crystal; case; theory; remark; adsorption energy (negative if bound) [eV]
iPrOH adsorbed on fluorinated rutile SnO2(110), with 4.7 terminal F and 4.7 bridging F per nm²; coverage 0.78 per nm², intact; r2SCAN+rVV10; "not checked against measurements; depends on the slab's thickness"; -1.03